First-principles data

Q: What does DFT (PBE) give for KSrIn3P4 (P-43m) (remark: doubtful)?
A: The harmonic mean of the directional hole effective masses is 4.247 m_e.

Task: estimate the r2SCAN meta-GGA result for GeSiCSn (P3m1) (ε_[0001] = +1.2%, uniaxial).
Answer: density of states N(E) averaged over approximately EF ± 0.2 eV 0.043 states/eV per atom

Q: What does DFT (PBE) give for CoNiAl2 (P4/mmm) (at 1.5 GPa)?
A: The density of states N(E) averaged over approximately EF ± 0.2 eV is 0.579 states/eV per atom and the mean Fermi speed is 3.665 10⁵ m/s.

Q: What does DFT (PBEsol) give for BaAl2ZrO6 (P4/mmm) (at 10 GPa)?
A: The calculated band gap is 1.71 eV.

Task: estimate the DFT (PBEsol) result for SnYSbS4 (I-4m2).
Answer: ρ 4.471 g cm⁻³, nearest-neighbor distance averaged over all atoms 2.695 Å, a 5.533 Å, lattice constant c 11.10 Å and avg. NN distance at the Y site (6 neighbors) 2.733 Å

Task: estimate the PET-MAD-S 1.6 (machine-learned potential) result for ZrTiTa4Si12 (P2).
Answer: Voigt–Reuss–Hill shear modulus 130.3 GPa, polycrystalline Young's modulus (Hill) 305.3 GPa, Poisson's ratio (Voigt–Reuss–Hill average) 0.171, longitudinal sound velocity vl (polycrystalline) 6.565 km s⁻¹, transverse acoustic velocity vT in polycrystalline form 4.134 km s⁻¹ and θD from the mean sound velocity 555.4 K

Q: What does PBE+D3(BJ) give for WS2 (P63/mmc) (+2% biaxial strain in the (0001) plane)?
A: The a is 3.217 Å, the lattice constant c is 12.06 Å, the ρ is 7.615 g cm⁻³, the nearest-neighbor distance averaged over all atoms is 2.421 Å, the minimum distance from S to its nearest neighbors is 2.421 Å and the distance from S to its farthest first-shell neighbor is 2.421 Å.
Experimentally, unstrained WS2 (2H, P63/mmc) has a = 3.154 Å. Experimentally, unstrained WS2 (tungstenite, hexagonal, P63/mmc) has a density of 7.5 g/cm³ (283 K).

Task: estimate the DFT (PBEsol) result for LiAsSe2 (C2/m) (remark: without LO-TO splitting).
Answer: highest-frequency Γ mode without LO–TO splitting 270 1/cm